Formula & Space group & System & Functional & Remark & Result \\
\hline
rutile germanium oxide & #136 & Sb atom occupying a Ge lattice site, in its lowest form at each charge & DD-r2SCAN & not checked against measurements & relaxation volume (charge +1, Fermi level at the valence band top) 6.3 Å³; relaxation volume (charge +1, Fermi level at the conduction band bottom) 14.7 Å³; slope of the formation energy with tensile biaxial strain in the (001) plane (charge +1, Fermi level at the valence band top) -107 meV/%; slope of the formation energy with tensile strain under uniaxial stress along [100] (charge +1, Fermi level at the valence band top) -28 meV/% \\
a-InGaZnO (In:Ga:Zn = 2:1:2) & - & In atom (bonded to 6 O; 3.45 Å from the defect) at an O vacancy with one H 2.9 Å away (charge -1; as H on metal; the missing O was bonded to 2 Ga and 1 Zn; the metals nearest to the vacant site are In at 2.1 Å, In at 2.1 Å, Zn at 2.2 Å, Zn at 3.3 Å and Ga at 3.4 Å) & r2SCAN & not checked against measurements; a learned potential made the glass; it may ionize in a larger cell; metals trap two of the electrons, and in HSE06 such forms are almost never as stable as charge +1; includes a lasting rearrangement of the glass; without the cell's charged background, about 0.2 eV higher per unit of positive charge; with the core hole its sign may differ & initial-state In 1s binding-energy shift (relative to its element's mean in the defect-free film) -0.05 eV; initial-state In 1s binding-energy shift (relative to the same atom without the defect) 0.60 eV \\
gaseous SiF(NMe2)3 & - & name: tris(dimethylamino)fluorosilane & binary-encounter-Bethe (BEB) theory on G0W0 levels//ωB97X-D3(BJ) & not checked against measurements & electron energy at the peak of the ionization cross section 76 eV \\
O vacancy close to the o-HfO$_2$(100)/a-SiO$_2$ heterointerface & - & 0.4 Å into the orthorhombic HfO2 from interface 2, at a site bonded to 2 Hf & HSE06 & one site in one model; this method missed its lab check; includes rebonding & mass-weighted displacement ΔQ between the charge states (0/-2) 9.8 amu^½ Å \\
sapphire (aluminium oxide) & - & Os atom occupying an Al lattice site, charge -2, spin 1/2, about C1 symmetry, nucleus: Al with 6 O at 1.74 to 2.05 Å, 3.53 Å from the atom with the most spin & DD-PBE0 on HSE06 geometries & this charge is never the stable one & quadrupole coupling eQVzz/h of ²⁷Al -10.5 MHz; net spin on the atom (in its Voronoi cell) 0.001 electrons \\
CH$_3$OH* dissociation to CH$_3$O* + H* on CH$_2$CHCH$_2$/Ir(211) with 1.8 CH$_2$CHCH$_2$ species/nm² & - & 1.09 nm² cell & rev-vdW-DF2 & this method missed its lab check on clean surfaces' barriers & activation barrier from the adsorbed reactant 0.43 eV; reverse activation barrier from the separately adsorbed products 1.21 eV; energy of the transition state less that on the clean surface, both relative to the gas 0.05 eV \\
conversion of Si$_3$H$_8$* and Br* to SiH$_3$SiH$_2$SiH$_2$* and HBr* on the Si-terminated (210) facet of HfSi (unit cell with b < c < a) & - & - & rev-vdW-DF2 & not checked against measurements; an adsorbate has partly split & reaction energy (each species adsorbed separately) 1.21 eV \\
WC (tungsten monocarbide) & #187 & Re atom occupying a W lattice site & RPBE on r2SCAN geometries & not checked against measurements & solution energy (against bulk Re and bulk W) 0.14 eV \\
first intermediate in the aqueous cleavage of the Ge-Ge bond of Ge(GeH3)(OH)2-GeH3 (a cluster model of germanium) by F⁻ & - & 4 further explicit waters, etchant at 1 mol/L, associative path; at this point: adduct & B3LYP-D4/C-PCM & - & Ge-Ge distance (bond to the leaving group) 2.442 Å; Ge-F distance (new bond) 2.178 Å; angle between the new bond and the bond to the leaving group 86 degrees \\
wurtzite ZnO doped with 8.33% Cd on the cation sites & - & (0001) film at +2% biaxial strain, one quasi-random Zn44Cd4O48 cell & PBEsol & the same calculation in HSE06 missed its lab check & calculated band gap (counting any defect levels) 0.59 eV \\
gaseous C2H2 & - & name: acetylene & G0W0@ωB97X-D3(BJ)//ωB97X-D3(BJ) & not checked against measurements & binding energy of occupied level 4 (counted from the highest, with levels of like energy grouped) 24.6 eV \\
pre-reactive complex for gas-phase ligand exchange between TaH$_3$I$_2$ and AlH$_3$ to form TaH$_4$I and AlH$_2$I & - & singlet & ωB97X-D3(BJ) & - & H-Al Mayer bond order (additional bond between the two reactants) 0.51; total Hirshfeld charge on the first reactant's atoms -0.23 e \\